Computed values

monoclinic HfO2 (P21/c), Ca on Hf's site next to Nb on Hf's site, charge -2, spin 1/2, about C1 symmetry, nucleus: O with 1 Hf at 1.98 Å, 1 Nb at 1.99 Å and 1 Ca at 2.33 Å, 1.99 Å from the atom with the most spin by DD-PBE0 on HSE06 geometries (remark: the sign means little, as η is near 1) => nuclear quadrupole coupling constant of ¹⁷O 1.91 MHz
corundum (Al2O3), F substituting for O neighboring Cl substituting for O (F_O–Cl_O), charge +1, spin 1/2, about C1 symmetry, nucleus: O with 4 Al at 1.87 to 1.99 Å, 3.9 Å from the atom with the most spin by PBEsol on HSE06 geometries (remark: this charge is never the stable one; the sign means little, as η is near 1) => nuclear quadrupole coupling constant of ¹⁷O 2.47 MHz